Calculated properties

MgSc2SiO6 (space group R-3); PET-OMat-S (machine-learned potential); volume per atom: 10 Å3/atom
HfTe (space group P6_3mc); HSE06 hybrid DFT (remark: doubtful: it includes the strain energy of another functional's geometry); relative energy E_rel (reference: P-6m2 structure): 548.8 meV/atom
Sc6Al2O (space group Fm-3m); r2SCAN meta-GGA; bulk resistivity at room temperature: 63 micro-ohm cm
CaZnAl (space group F-43m); GGA-PBEsol; ΔHf: -0.1 eV atom⁻¹
BaCdO2 (space group Pnma); GGA-PBEsol (remark: without LO-TO splitting); highest-frequency Γ mode without LO–TO splitting: 473 cm^-1
Ga2SbBi (space group P-4m2); r²SCAN+rVV10; volume per atom: 30 Å3/atom
Zr4C5 (space group I4/m); HSE06 hybrid DFT; volume per atom: 14 Å3/atom
Al7P4Sb3 (space group R3); HSE06 hybrid DFT; calculated Eg: 1.9 eV
Cu3Ga2 (space group C2/m); PET-OMAD-S (machine-learned potential); volume per atom: 13 Å3/atom
LaCO3F (space group P-62m), +1.2% shear strain between [0001] and [11-20]; r2SCAN meta-GGA; E(ε) − E(0): 0.209 meV/atom; shear stress σs: 0.449 GPa
ordered Mg0.25Cd0.25Zn0.5O (space group Cmmm); GGA-PBEsol; volume per atom: 10 Å3/atom
KAlS2 (space group Ama2); GGA-PBEsol; highest Γ-point phonon frequency of the simulation cell: 533.1 cm^-1